- LiIO3 (lithium iodate) (Pmn21): PBEsol refractive index at 193 nm 1.770, extinction coefficient at 193 nm 1.269, long-wavelength refractive index (mean over directions) 1.942; vs experimental value: LiIO3 (P63): refractive index 1.86 (single crystal)
- RbKO (F-43m): PBEsol refractive index at 193 nm 1.577, extinction coefficient at 193 nm 0.885, long-wavelength refractive index (mean over directions) 1.844, birefringence (extraordinary less ordinary index) 0.000
- AgF4La (P4/mmm): PBEsol refractive index at 193 nm 1.966, extinction coefficient at 193 nm 0.227, long-wavelength refractive index (mean over directions) 1.677, birefringence (extraordinary less ordinary index) -0.018
- AgF4Y (P4/mmm): PBEsol refractive index at 193 nm 1.920, extinction coefficient at 193 nm 0.259, long-wavelength refractive index (mean over directions) 1.665, birefringence (extraordinary less ordinary index) 0.007
- YSeCl (F-43m): PBEsol refractive index at 193 nm 1.911, extinction coefficient at 193 nm 1.391, long-wavelength refractive index (mean over directions) 2.473, birefringence (extraordinary less ordinary index) 0.000